Calculated properties

Compound  Space group  Case  Method  Remark  Result
an isolated pair of neutral F and K atoms  -  lowest electronic state found, head-on collision, by centre-of-mass energy  scalar-relativistic Hartree-Fock  not checked against measurements  internuclear separation at closest approach for E = 1 eV 1.589 Å; internuclear separation at closest approach for E = 3 eV 1.503 Å; internuclear separation at closest approach for E = 10 eV 1.311 Å; internuclear separation at closest approach for E = 30 eV 1.036 Å; internuclear separation at closest approach for E = 100 eV 0.772 Å; internuclear separation at closest approach for E = 300 eV 0.576 Å
V_O in amorphous In-Ga-Zn-O (In:Ga:Zn = 4:2:3 at. ratio)  -  mean over sites  r2SCAN  a learned potential made the glass; not checked against measurements  smallest single-jump barrier for the vacancy to move, charge +2 0.58 eV
the reactant complex of the gas-phase abstraction MoCl5 + SiCl3 → MoCl4 + SiCl4  -  triplet  ωB97X-D3(BJ)  -  S − S(separated reactants) at 298 K and 1 bar -161.4 J/(mol K); Hirshfeld charge of the first reactant fragment -0.01 e; net unpaired spin population on the atoms from the first reactant 1.00
α-Al2O3  R-3c  Cl on O's site next to interstitial H, charge +1, spin 1/2, about C1 symmetry  DD-PBE0 on HSE06 geometries  this charge is never the stable one  summed spin population Σρ(Al) 0.02 electrons; summed spin population Σρ(Cl) 0.00 electrons; summed spin population Σρ(H) 0.65 electrons; summed spin population Σρ(O) 0.33 electrons
CH3_ads on rhodium (111)  -  -  rev-vdW-DF2  -  minimum adsorbate–surface C–Rh distance 2.25 Å; C-H bond length of the adsorbed species 1.12 Å
gaseous MoOCl(NEt2)  -  name: chloro(diethylamido)oxomolybdenum  binary-encounter-Bethe (BEB) theory on Hartree-Fock orbitals with an ωB97M-V threshold  not checked against measurements; its ionization threshold is unsure; Hartree-Fock's electronic state may differ from DFT's; a ground state's spin is unsure  50 eV total electron ionisation (EI) cross-section 19.0 Å²; 70 eV total electron ionisation (EI) cross-section 20.5 Å²; 100 eV total electron ionisation (EI) cross-section 20.2 Å²; 200 eV total electron ionisation (EI) cross-section 16.4 Å²; 500 eV total electron ionisation (EI) cross-section 9.76 Å²; 1000 eV total electron ionisation (EI) cross-section 5.95 Å²
1,2,4-triazole adsorbed on bare W(110)  -  coverage 0.88 per nm², intact  r2SCAN+rVV10  this method missed its lab check  adsorption energy, defined as E(adsorbate/surface) − E(surface) − E(free adsorbate) -2.57 eV
HF attack on SiH3–OSiH3 (molecular model of hydridosilsesquioxane) in water with cleavage of the Si–O bond  -  3 further explicit waters, etchant at 1 mol/L, associative path  DLPNO-CCSD(T)/CBS//B3LYP-D4 plus ωB97M-V/SMD solvation  this method missed its lab check  ΔG_RC relative to isolated reactants (T = 25 °C) 33.2 kJ mol⁻¹; free-energy difference at 25 °C (first intermediate, an adduct, minus separated reactants) 64.6 kJ mol⁻¹; second-intermediate free energy referenced to the free reactants (adduct, 25 °C) 26.5 kJ mol⁻¹; relative Gibbs energy of the post-reaction complex (25 °C, separated reactants as zero) 21.0 kJ mol⁻¹
InGaZnO4  P2/m, monoclinic  Si(Ga)–O(i) center, with its cations ordered, in its lowest form at each charge  HSEsol  the pair may not be bound; the supercell may bias an open shell's anisotropy; not checked against measurements  change in formation energy per unit tensile biaxial strain in the (001) plane for charge state +2 with the Fermi level at the valence band maximum 173 meV/%; strain sensitivity of the charged-state formation energy at the VBM, q = +2, uniaxial tensile stress along [100], signed per unit tensile strain 11 meV/%
cyclo[CH(SiI3)CHCHCHCH]* on Ru/Si-terminated CsCl-type RuSi(110)  -  -  rev-vdW-DF2  this method missed its lab check  energy of adsorption (negative = exothermic) -1.60 eV; formation energy referenced to gas-phase HI, SiH4, CH4 and H2 2.21 eV
Nb at the Σ19 (116)[1-10] symmetric tilt grain boundary in bcc Mo  -  one solute atom per 0.61 nm²  PBEsol  only its sign in r2SCAN was checked against measurements  Δ(2γ_int) per solute atom in the Rice-Wang model, solute in the as-cleaved position (negative = embrittling) 0.39 eV
single Ta adatom at a triangular-microfacet step edge (B step) on the (111) face of Cu  -  -  transition-state theory on r2SCAN+rVV10  this method missed its lab check on barriers; the adatom is metastable, as it's lower once it enters or rearranges the surface; functionals disagree on its spin  jump rate per path over the step edge to the lower terrace at 25 °C 4.3e-06 s⁻¹; jump rate per path over the step edge to the lower terrace at 100 °C 0.014 s⁻¹; jump rate per path over the step edge to the lower terrace at 250 °C 150 s⁻¹; jump rate per path over the step edge to the lower terrace at 400 °C 25000 s⁻¹